| compound | functional | remark | result |
|---|---|---|---|
| PtAl2 on GaP(001) | r²SCAN with HSE06 band edges | this method failed its lab check | electron barrier 1.27 eV; hole barrier 0.96 eV |
| interface between Hf3Si2 and AlAs(110) | r²SCAN with HSE06 band edges | this method failed a lab check: a barrier's change between two contacts on one III–V crystal; this method failed a lab check: a barrier's change between two nitrides or other such compounds on Si or Ge | electron barrier 0.70 eV; hole barrier 1.29 eV |
| interface between LaZn5 and Si(111) | r²SCAN | - | interface energy 0.50 J/m² |
| interface between RuZn3 and ZnO(000-1) | r²SCAN | - | interface energy 1.40 J/m² |
| trigonal CaMg2As2(10-11)/tetragonal Ba2CaWO6(001) interface | r²SCAN+rVV10 | - | work of separation 1.10 J/m²; shortest distance across 1.95 Å; interface dipole 1.93 eV |
| η′-Cu6Sn5(100)/spinel ZnAl2S4(110) interface | r²SCAN+rVV10 | this method failed a lab check: work of separation | work of separation 0.88 J/m² |
| amorphous SrO on GaN | r²SCAN with hybrid band edges | a learned potential made the glass; this method failed a lab check: barrier for electrons | electron barrier 0.857 eV |
| Ru3Fe electrode on a-Al2O3 | r²SCAN with HSE06 band edges | a learned potential made the glass; doubtful | hole barrier 3.91 eV |